Calculated properties

Task: estimate the RPBE//rev-vdW-DF2 result for the reaction NH3* → NH2* + H* on Ru(0001) precovered with 1.3 dmpd per nm² (1.59 nm² cell, dmpd: 2,4-dimethylpentadienyl).
Answer: activation energy from the adsorbed reactant 1.17 eV and reverse activation barrier from the separately adsorbed products 1.35 eV